## Fe₃Mo₆N₂Pt in P2₁
DFT (r2SCAN) results
mean Bader basin volume (Mo): 13.6 Å³
mean Bader basin volume (Fe): 11.9 Å³
mean Bader basin volume (Pt): 18.9 Å³
mean Bader basin volume (N): 8.6 Å³

## Ac₃Cu₂O₉Rh in C2/m
hybrid DFT (HSE06) results
sizes of the largest moments within atomic spheres (Cu): 0.87 μB
sizes of the largest moments within atomic spheres (Rh): 0.62 μB
sizes of the largest moments within atomic spheres (O): 0.31 μB

## AgCoO₄Pa in Imma
r2SCAN+U results
net magnetic moment: 0.00 μB/atom

## O₈RbS₂U in P6₃/mmc
hybrid DFT (HSE06) results
sizes of the largest moments within atomic spheres (U): 2.61 μB

## BaMg₃Ni in Pm3̄m
DFT (r2SCAN) results
permittivity at 633 nm (ε1): 7.5
permittivity at 633 nm (ε2): 17

## IrPaS₄ in Cccm
DFT (r2SCAN) results
distance to the next valence band: 0.03 eV

## AgCoIO₆ in C2
DFT (r2SCAN) results
distance to the next valence band of its spin: 0.00 eV

## InNi₂Ti in P4/mmm
DFT (r2SCAN) results
reflectance (450 nm): 51 %
reflectance (550 nm): 47 %
reflectance (633 nm): 49 %
reflectance (650 nm): 48 %

## Mo₇Ta in P4/mmm
DFT (r2SCAN) results
states at Fermi level with spin-orbit coupling: 0.44 per eV per atom

## HfVPd6 in P4/mmm
DFT (r2SCAN) results
nearest neighbours (Pd–Pd): 2.76 Å
nearest neighbours (V–Pd): 2.76 Å
nearest neighbours (Hf–Pd): 2.79 Å

## CoFe₃Pt₆ in P2₁/m
DFT (r2SCAN) results
net magnetic moment: 1.44 μB/atom

## Cl₆CrIn₂Tl₂ in C2/m
r2SCAN+U+rVV10 results
sizes of spin moments (with spin-orbit coupling, Cr): 3.45 μB

## CuNiSc₆ in I4/mmm
DFT (r2SCAN) results
nearest neighbours (Sc–Cu): 2.76 Å
nearest neighbours (Sc–Ni): 2.76 Å
nearest neighbours (Sc–Sc): 3.11 Å

## C₁₅H₁₈O₅ in P2₁
r2SCAN + SOC results
r2SCAN gap with the coupling: 2.92 eV

## BPd₄Pt₂Y₂ in I4/mmm
DFT (r2SCAN) results
nearest neighbours (Pt–B): 2.09 Å
nearest neighbours (Pd–B): 2.17 Å
nearest neighbours (Y–Pd): 2.95 Å

## BiLaNa₂O₄ in P2/m
DFT (r2SCAN) results
computed band gap: 2.21 eV

## C₂₀H₁₀F₈O₄ in P1̄
r2SCAN+rVV10 shifted to the HSE06 gap results
refractive index at 589 nm (at 48° from a): 1.66
refractive index at 589 nm (at 23° from b): 1.82
refractive index at 589 nm (at 27° from c): 1.98

## GdNi₇O₁₂ in Im3̄
r2SCAN+U results
magnetisation: 0.87 T
spin polarisation at Fermi level: 100 %

## SnTa3Se6 in P63/mcm
DFT (r2SCAN) results
electrons per atom (filled shells, Sn 5s): 1.9
band centre from the Fermi level (filled shells, Sn 5s): -6.28 eV
electrons per atom (filled shells, Sn 5p): 1.7
electrons per atom (filled shells, Ta 5d): 4.0
band centre from the Fermi level (filled shells, Ta 5d): -2.79 eV
electrons per atom (filled shells, Se 4p): 4.4

## RuSc₄Zr in P4/mmm
DFT (r2SCAN) results
shear modulus: 37.3 GPa
Young's modulus: 95.9 GPa
Poisson ratio: 0.29
density: 4.66 g/cm³
hydrostatic bulk modulus: 73.1 GPa
universal anisotropy index: 0.89

## Br₂CeCl₄Cs₂ in I4/mmm
r2SCAN + SOC results
valence spin splitting: 0.00 meV
valence spin splitting coefficient α: 0.00 eV Å
conduction spin splitting: 0.00 meV
conduction spin splitting coefficient α: 0.00 eV Å

## BiIn₃Sn₂ in P2₁/m
DFT (r2SCAN) results
plasma frequency: 6.19 eV
rms Fermi velocity: 9.55 ×10⁵ m/s
resistivity times mean free path: 13.1 ×10⁻¹⁶ Ω m²
lowest plasma frequency: 5.51 eV
highest plasma frequency: 6.98 eV
resistivity times mean free path along best axis: 11.1 ×10⁻¹⁶ Ω m²

## RhAu2Zn6 in C2/m
DFT (r2SCAN) results
states at the Fermi level: 0.23 per eV per atom

## Ba₂Ni₅Si₄ in C2/m
DFT (r2SCAN) results
nearest neighbours (Ni–Si): 2.20 Å
nearest neighbours (Ni–Ni): 2.47 Å
nearest neighbours (Ba–Ni): 3.38 Å

## Cu₂InS₂Te in Cc
DFT (r2SCAN) results
states at the Fermi level: 0.50 per eV per atom

## BaCaCuTe₃ in Cmcm
r2SCAN+rVV10 results
electrons per atom (filled shells, Te 5p): 5.1
band centre from the Fermi level (filled shells, Te 5p): -1.86 eV

## O₃SeZn in Pnma
r2SCAN + SOC results
valence spin splitting: 0.00 meV
valence spin splitting coefficient α: 0.00 eV Å
conduction spin splitting: 0.00 meV
conduction spin splitting coefficient α: 0.00 eV Å

## CdSeO₄·H₂O in P2₁/c
DFT (r2SCAN) results
bulk over shear modulus: 1.89
longitudinal sound speed: 3.76 km/s
transverse sound speed: 2.10 km/s
mean sound speed: 2.34 km/s
Debye temperature: 307 K
minimum lattice thermal conductivity: 0.86 W/(m K)

## CrRu₄Ti₅ in P4/mmm
DFT (r2SCAN) results
computed band gap: 0.00 eV

## LaPuRb₂Se₄ in P2/m
r2SCAN+rVV10 results
formation energy: -1.95 eV/atom

## WTe2 in Pmn21
r2SCAN+rVV10 results
plasma frequency: 0.87 eV
rms Fermi velocity: 2.43 ×10⁵ m/s
resistivity times mean free path: 177 ×10⁻¹⁶ Ω m²
lowest plasma frequency: 0.55 eV
highest plasma frequency: 1.03 eV
resistivity times mean free path along best axis: 138 ×10⁻¹⁶ Ω m²

## P₂S₆Sn₂ in R3̄
r2SCAN+rVV10 results
remark: elastically unstable
elastic constant (C11): 51.6 GPa
elastic constant (C12): 50.5 GPa
elastic constant (C13): 8.7 GPa
elastic constant (C33): 25.0 GPa
elastic constant (C44): 6.6 GPa
elastic constant (C14): 3.4 GPa